Calculated properties

| compound | symmetry | functional | remark | mixing enthalpy with respect to P4/nmm SbH4Br and P4/nmm SbH4I [meV/atom] |
|---|---|---|---|---|
| Sb2H8IBr | P4mm | LAK | doubtful: it includes the strain energy of another functional's geometry | 5.401 |